DFT results

Q: What does HSE12 give for the (100) surface of Zr2PdAl2 (P4/mbm) (16.2 Å film) (remark: doubtful: it includes the strain energy of another functional's geometry)?
A: The surface energy γ is 2.1 J m-2.

Task: estimate the r2SCAN result for the (11-20) face of InGaP$_2$ (R-3m, no. 166) (t$_{film}$ = 8.0 Å).
Answer: surface energy γ 0.7 J m-2

Task: estimate the HSE06 result for the (001) surface of Zn2ZrF8 (C2/m) (4.3 Å film).
Answer: surface energy γ 0.2 J m-2

Q: What does r2SCAN give for the (1 0 0) face of Sr$_4$Au$_2$N (I4/mmm, no. 139) (t$_{film}$ = 10.1 Å)?
A: The surface energy γ is 0.5 J m-2.

Task: estimate the r2SCAN result for the (11-20) surface of PtB (P-3m1) (9.2 Å film).
Answer: surface energy γ 1.9 J m-2

Q: What does BLYP give for the (1 0 0) face of La$_2$Ir$_2$Ni (Immm, no. 71) (t$_{film}$ = 6.4 Å)?
A: The surface energy γ is 1.2 J m-2.

Q: What does PET-MAD-S 1.6 (machine-learned potential) give for the (1 0 0) face of Ta$_3$Mo (C2/m, no. 12) (t$_{film}$ = 9.2 Å)?
A: The surface energy γ is 2.7 J m-2.

Task: estimate the HSE06 result for the (0 1 0) face of Y$_4$N$_2$S$_2$Se (C2/m, no. 12) (t$_{film}$ = 7.6 Å).
Answer: surface energy γ 1.1 J m-2

Task: estimate the PET-OMat-S (machine-learned potential) result for the (1 1 0) face of La$_3$Zn$_2$Al (P4/mmm, no. 123) (t$_{film}$ = 5.2 Å).
Answer: surface energy γ 0.7 J m-2

Task: estimate the HSE06 result for the (0001) face of MgAg$_3$ (P6$_3$/mmc, no. 194) (t$_{film}$ = 4.7 Å) (remark: doubtful: it includes the strain energy of another functional's geometry).
Answer: surface energy γ 0.8 J m-2

Q: What does r2SCAN give for the (1 1 0) face of dicopper trioxide (Fdd2, no. 43) (t$_{film}$ = 14.9 Å)?
A: The surface energy γ is 1.5 J m-2.

Task: estimate the PBEsol result for the (11-20) surface of HfZrN2 (P-6m2) (7.9 Å film).
Answer: surface energy γ 2.8 J m-2